When FeCrO3 (R3c) is calculated with r2SCAN+U, the maximum on-site magnetic moment is 3.89 μ_B, the J_s is 0.00 T and the lowest energy among non-FM spin configurations, referenced to FM is -140 meV per magnetic atom.
When Mg2MnGeO6 (R3) is calculated with r2SCAN+U (remark: the magnetic order is undecided), the maximum on-site magnetic moment is 2.62 μ_B, the J_s is 0.36 T and the lowest energy among non-FM spin configurations, referenced to FM is 0.0 meV per magnetic atom.
When Ba4Te3 (R-3m) is calculated with r2SCAN, the maximum on-site magnetic moment is 0.06 μ_B, the J_s is 0.00 T, the abs(P(E_F)) is 0.00 % and the lowest energy among non-FM spin configurations, referenced to FM is -59 meV per magnetic atom.
When CsBaTa3Ru8In2Sn5 (P-4m2) is calculated with r2SCAN+rVV10 (remark: the magnetic order is undecided), the maximum on-site magnetic moment is 0.04 μ_B, the J_s is 0.01 T and the abs(P(E_F)) is 0.00 %.